Calculated properties

When a C atom (in a molecule with no bond to the surface; bonded to 3 H and C; one of 2 alike) of intact adsorbed 3-hexyne on α-cristobalite SiO$_{2}$ (101) with a trimethylsiloxy grafting density of 2.4 nm⁻² and a surface OH density of 2.4 nm⁻² (surface coverage 0.61 nm⁻²) is calculated with r2SCAN ΔSCF on r2SCAN+rVV10 geometries (remark: its lab check passed, but had no case like this; one of several forms of this termination; at best metastable, as a reacted form is lower), the C 1s binding energy (referenced to the vacuum level of the adsorbate-free surface, calibrated to one measured line) is 289.50 eV.
We ran ωB97X-D3(BJ) on the gas-phase ligand exchange TaH2Cl3 + BH3 → TaH3Cl2 + BH2Cl and found that its bond length r(Ta–Cl) (reactant 1, reacting bond) is 2.28 angstrom, its MBO(Ta–Cl) for the reacting bond in the first reactant is 1.21, its first reactant's Hirshfeld charge on tantalum is 0.57 e, its second reactant's reacting B–H bond length is 1.20 angstrom, its second-reactant Mayer bond order for the B–H bond that undergoes reaction is 0.98 and its Hirshfeld charge at the B center of the second reactant is 0.18 e.